Calculated properties

With DFT-r2SCAN, we obtain for Ca2YTh3Sb6 in No. 162 a formation enthalpy of -1.13 eV/atom.
Calculations on Na2Mg3Fe5O10 in No. 2 with r²SCAN+U+rVV10 yield a formation enthalpy of -2.04 eV/atom.
With r²SCANh, we obtain for Zn7PdTa16O48 in C2/m a formation enthalpy of -2.76 eV/atom.
With DFT-r2SCAN, we obtain for NaAg2Y3F12 in No. 143 a formation enthalpy of -3.60 eV/atom.